Compound, System, Functional, Remark, Result
non-crystalline In–Ga–Zn oxide with [In]:[Ga]:[Zn] = 1:2:1, "In atom (bonded to 5 O; 2.62 Å from the defect) at an O vacancy holding two H (charge +2; as one H on metal and a hydroxyl; the missing O was bonded to 1 Ga and 3 Zn; nearest metals Zn at 1.8 Å, Zn at 1.9 Å, Zn at 2.1 Å, Ga at 2.4 Å and In at 3.4 Å)", r2SCAN, "such values missed their lab check, which had only other elements; a learned potential made the glass", quadrupole coupling C_Q of ¹¹⁵In 181 MHz; field-gradient asymmetry η 0.36
amorphous InZnO_x (In/Zn = 2/1), "In atom (bonded to 6 O; 3.26 Å from the defect) at an O vacancy (charge 0; the missing O was bonded to 3 In; nearest metals In at 1.4 Å, In at 2.1 Å, In at 2.4 Å, In at 3.3 Å and In at 3.3 Å)", r2SCAN, "such values missed their lab check, which had only other elements; a learned potential made the glass", quadrupole coupling C_Q of ¹¹⁵In 178 MHz; field-gradient asymmetry η 0.56
amorphous In-Ga-Zn oxide (In:Ga:Zn = 4:1:1), "In atom (bonded to 6 O; 3.60 Å from the defect) at an O vacancy holding two H (charge 0; as two H on metals; the missing O was bonded to 3 In and 1 Zn; nearest metals In at 2.1 Å, In at 2.1 Å, In at 2.1 Å, In at 3.3 Å and In at 3.8 Å)", LAK on r2SCAN geometries, "such values missed their lab check, which had only other elements; a learned potential made the glass; includes a lasting rearrangement of the glass", quadrupole coupling C_Q of ¹¹⁵In 74 MHz
non-crystalline In–Ga–Zn oxide with [In]:[Ga]:[Zn] = 2:1:2, "In atom (bonded to 6 O; to 5 O without the defect; 2.66 Å from the defect) at interstitial H (charge +1; as a hydroxyl; nearest metals In at 2.6 Å, Zn at 2.7 Å, In at 2.7 Å, In at 2.7 Å and In at 2.8 Å)", HSE06 on r2SCAN geometries, "such values missed their lab check, which had only other elements; a learned potential made the glass; the sign means little, as η is near 1", quadrupole coupling C_Q of ¹¹⁵In 216 MHz
non-crystalline In–Ga–Zn oxide with [In]:[Ga]:[Zn] = 4:2:3, "In atom (bonded to 6 O; 3.39 Å from the defect) at an O vacancy (charge +2; the missing O was bonded to 2 In and 2 Ga; nearest metals Ga at 2.3 Å, In at 2.3 Å, Ga at 2.6 Å, In at 2.6 Å and In at 3.4 Å)", HSE06 on r2SCAN geometries, "such values missed their lab check, which had only other elements; a learned potential made the glass", quadrupole coupling C_Q of ¹¹⁵In 242 MHz
amorphous InGaZnO4 of low density (5.53 g/cm³), "In atom (bonded to 6 O at 2.16 to 2.32 Å), defect-free, quenched sample 2", r2SCAN, "such values missed their lab check, which had only other elements; a learned potential made the glass", quadrupole coupling C_Q of ¹¹⁵In 120 MHz; field-gradient asymmetry η 0.61
amorphous InGaO_x (In/Ga = 2/1), "In atom (bonded to 6 O; 2.75 Å from the defect) at interstitial H (charge +1; as a hydroxyl; nearest metals In at 2.5 Å, In at 2.6 Å, Ga at 2.6 Å, In at 2.6 Å and In at 2.7 Å)", r2SCAN, "such values missed their lab check, which had only other elements; a learned potential made the glass", quadrupole coupling C_Q of ¹¹⁵In -54 MHz; field-gradient asymmetry η 0.84
non-crystalline In–Ga–Zn oxide with [In]:[Ga]:[Zn] = 2:2:1, "In atom (bonded to 6 O; to 5 O without the defect; 3.24 Å from the defect) at interstitial H (charge -1; as a hydroxyl; nearest metals In at 2.5 Å, In at 2.7 Å, Ga at 2.8 Å, In at 2.8 Å and In at 2.9 Å)", LAK on r2SCAN geometries, "such values missed their lab check, which had only other elements; a learned potential made the glass; metals trap two of the electrons, and in HSE06 such forms are almost never as stable as charge +1", quadrupole coupling C_Q of ¹¹⁵In -303 MHz
amorphous In-Ga-Zn oxide (In:Ga:Zn = 3:2:1), "In atom (neighbours O at 2.06, 2.07, 2.10 and 2.15 Å; H at 1.87 Å; nearest metal In at 3.32 Å; 1.87 Å from the defect) at an O vacancy holding one H (charge -1; as H on metal; the missing O was bonded to 3 In and 1 Ga; nearest metals Ga at 1.6 Å, In at 1.7 Å, In at 2.3 Å, In at 2.5 Å and Ga at 3.7 Å)", r2SCAN, "such values missed their lab check, which had only other elements; a learned potential made the glass; it may ionize in a larger cell; metals trap two of the electrons, and in HSE06 such forms are almost never as stable as charge +1", quadrupole coupling C_Q of ¹¹⁵In 113 MHz; field-gradient asymmetry η 0.75
amorphous InGaO_x (In/Ga = 1/1), "In atom (with a share of the trapped electrons; neighbours O at 2.14, 2.16 and 2.17 Å; nearest metal Ga at 2.67 Å; 3.5 Å from the defect) at interstitial H (charge -1; as a hydroxyl; nearest metals Ga at 2.4 Å, Ga at 2.5 Å, In at 2.7 Å, In at 2.7 Å and Ga at 2.7 Å)", r2SCAN, "such values missed their lab check, which had only other elements; a learned potential made the glass; metals trap two of the electrons, and in HSE06 such forms are almost never as stable as charge +1; includes a lasting rearrangement of the glass", quadrupole coupling C_Q of ¹¹⁵In -415 MHz; field-gradient asymmetry η 0.50
amorphous InZnO_x (In/Zn = 1/1), "In atom (bonded to 5 O; 3.96 Å from the defect) at interstitial H (charge +1; as a hydroxyl; nearest metals In at 2.3 Å, Zn at 2.5 Å, In at 2.6 Å, In at 2.6 Å and In at 2.9 Å)", r2SCAN, "such values missed their lab check, which had only other elements; a learned potential made the glass", quadrupole coupling C_Q of ¹¹⁵In 177 MHz; field-gradient asymmetry η 0.13
non-crystalline In–Ga–Zn oxide with [In]:[Ga]:[Zn] = 10:1:1, "In atom (bonded to 6 O; to 5 O without the defect; 3.63 Å from the defect) at an O vacancy holding one H (charge -1; as H on metal; the missing O was bonded to 3 In; nearest metals In at 2.1 Å, In at 2.2 Å, In at 2.4 Å, Ga at 2.9 Å and In at 3.5 Å)", HSE06 on r2SCAN geometries, "such values missed their lab check, which had only other elements; a learned potential made the glass; it may ionize in a larger cell; metals trap two of the electrons, and in HSE06 such forms are almost never as stable as charge +1; includes a lasting rearrangement of the glass", quadrupole coupling C_Q of ¹¹⁵In 234 MHz
amorphous InZnO_x (In/Zn = 1/2), "In atom (bonded to 6 O; 3.86 Å from the defect) at interstitial H (charge -1; as H on metal; nearest metals Zn at 1.5 Å, In at 2.2 Å, Zn at 2.5 Å, In at 2.6 Å and Zn at 2.8 Å)", r2SCAN, "such values missed their lab check, which had only other elements; a learned potential made the glass; usually not the lowest form at this charge; includes a lasting rearrangement of the glass", quadrupole coupling C_Q of ¹¹⁵In 140 MHz; field-gradient asymmetry η 0.58
amorphous In2O3 (a-In2O3), "In atom (bonded to 6 O at 2.07 to 2.37 Å), defect-free, melt-quenched sample 2", r2SCAN with semicore states, "such values missed their lab check, which had only other elements; a learned potential made the glass", quadrupole coupling C_Q of ¹¹⁵In 130 MHz
non-crystalline In–Ga–Zn oxide with [In]:[Ga]:[Zn] = 3:1:2, "In atom (bonded to 5 O at 2.07 to 2.34 Å), defect-free, melt-quenched sample 3", r2SCAN with semicore states, "such values missed their lab check, which had only other elements; a learned potential made the glass", quadrupole coupling C_Q of ¹¹⁵In -151 MHz
amorphous InGaO_x (In/Ga = 3/1), "In atom (bonded to 5 O at 2.08 to 2.29 Å), defect-free, melt-quenched sample 1", r2SCAN, "such values missed their lab check, which had only other elements; a learned potential made the glass", quadrupole coupling C_Q of ¹¹⁵In -139 MHz; field-gradient asymmetry η 0.56
non-crystalline In–Ga–Zn oxide with [In]:[Ga]:[Zn] = 5:1:3, "In atom (bonded to 6 O at 2.10 to 2.29 Å), defect-free, melt-quenched sample 3", LAK on r2SCAN geometries, "such values missed their lab check, which had only other elements; a learned potential made the glass", quadrupole coupling C_Q of ¹¹⁵In 214 MHz
non-crystalline In–Ga–Zn oxide with [In]:[Ga]:[Zn] = 2:1:1, "In atom (bonded to 5 O; 3.64 Å from the defect) at interstitial H (charge +1; as a hydroxyl; nearest metals Zn at 2.5 Å, Ga at 2.5 Å, In at 2.6 Å, Ga at 2.7 Å and In at 2.8 Å)", r2SCAN, "such values missed their lab check, which had only other elements; a learned potential made the glass", quadrupole coupling C_Q of ¹¹⁵In -185 MHz; field-gradient asymmetry η 0.47
amorphous InZnO_x (In/Zn = 5/1), "In atom (bonded to 6 O; to 5 O without the defect; 2.59 Å from the defect) at interstitial H (charge -1; as a hydroxyl; nearest metals In at 2.5 Å, In at 2.6 Å, In at 2.6 Å, In at 2.7 Å and In at 3.0 Å)", HSE06 on r2SCAN geometries, "such values missed their lab check, which had only other elements; a learned potential made the glass; it may ionize in a larger cell; metals trap two of the electrons, and in HSE06 such forms are almost never as stable as charge +1; includes a lasting rearrangement of the glass", quadrupole coupling C_Q of ¹¹⁵In -244 MHz
non-crystalline In–Ga–Zn oxide with [In]:[Ga]:[Zn] = 5:1:6, "In atom (with a share of the trapped electrons; neighbours O at 2.11, 2.14, 2.22 and 2.28 Å; nearest metal In at 3.09 Å; 3.44 Å from the defect) at interstitial H (charge -1; as a hydroxyl; nearest metals In at 2.5 Å, In at 2.6 Å, Zn at 2.6 Å, Zn at 2.7 Å and In at 2.9 Å)", LAK on r2SCAN geometries, "such values missed their lab check, which had only other elements; a learned potential made the glass; it may ionize in a larger cell; metals trap two of the electrons, and in HSE06 such forms are almost never as stable as charge +1; includes a lasting rearrangement of the glass; the sign means little, as η is near 1", quadrupole coupling C_Q of ¹¹⁵In 163 MHz; field-gradient asymmetry η 0.94